DFT (r2SCAN) run on ordered Cs0.5Li1.5TiF6 in P312 finished: V/N = 35.5 Å³ per atom
r²SCAN+U run on Cu2NiO3 in C2/m finished: V/N = 9.7 Å³ per atom